LaPd2ZnAl in I-4m2 was studied in r2SCAN meta-GGA, where its La 5d electron count per atom (filled states) equals 2.1, its La 5d-band center vs. EF (occupied states) equals -2.44 eV, its La 4f electron count per atom (filled states) equals 0.2, its La 4f-band center vs. EF (occupied states) equals -1.98 eV, its Pd 4d electron count per atom (filled states) equals 9.4 and its Pd 4d-band center vs. EF (occupied states) equals -3.55 eV.
KTlCoCl4 in P21/m was studied in r2SCAN+U+rVV10, where its K 3p electron count per atom (filled states) equals 6.0, its occupied K 3p band center relative to the valence band maximum equals -12.00 eV, its Tl 6s electron count per atom (filled states) equals 1.9, its occupied Tl 6s band center relative to the valence band maximum equals -3.02 eV, its Tl 6p electron count per atom (filled states) equals 0.8 and its Co 3d electron count per atom (filled states) equals 7.2.
Within r2SCAN meta-GGA, Hf3Zr3AlSb2 in P-62m is found to have a Hf 5d electron count per atom (filled states) of 3.1, a Hf 5d-band center vs. EF (occupied states) of -1.78 eV, a Zr 4d electron count per atom (filled states) of 3.2, a Zr 4d-band center vs. EF (occupied states) of -1.71 eV, an Al 3p electron count per atom (filled states) of 2.4 and an Al 3p-band center vs. EF (occupied states) of -2.10 eV.
Sc2AlGe2 in C2/m was studied in r2SCAN meta-GGA, where its Ge 4p electron count per atom (filled states) equals 3.1 and its Ge 4p-band center vs. EF (occupied states) equals -3.46 eV.
Sc2ZrTiP4 in P2/m was studied in r2SCAN meta-GGA, where its Sc 3d electron count per atom (filled states) equals 1.9, its Zr 4d electron count per atom (filled states) equals 3.0, its Ti 3d electron count per atom (filled states) equals 2.8, its Ti 3d-band center vs. EF (occupied states) equals -2.80 eV, its P 3p electron count per atom (filled states) equals 4.0 and its P 3p-band center vs. EF (occupied states) equals -3.60 eV.
Within r2SCAN meta-GGA, Ni6ZnSb in P-6m2 is found to have a Ni 3d electron count per atom (filled states) of 8.9, a Ni 3d-band center vs. EF (occupied states) of -1.90 eV, a Zn 3d electron count per atom (filled states) of 10, a Zn 3d-band center vs. EF (occupied states) of -7.21 eV, a Sb 5s electron count per atom (filled states) of 1.6 and a Sb 5s-band center vs. EF (occupied states) of -11.18 eV.
Within r2SCAN+rVV10, Tl3RhCl7 in Cm, monoclinic is found to have a Tl 6s electron count per atom (filled states) of 1.8, a Tl 6s-band center vs. EF (occupied states) of -3.68 eV, a Tl 6p electron count per atom (filled states) of 0.9, a Rh 4d electron count per atom (filled states) of 7.5, a Rh 4d-band center vs. EF (occupied states) of -2.76 eV and a Cl 3p electron count per atom (filled states) of 5.3.
Within r2SCAN meta-GGA, Zr4CuSb7 in P4bm, tetragonal is found to have a Sb 5p electron count per atom (filled states) of 3.5 and a Sb 5p-band center vs. EF (occupied states) of -3.03 eV.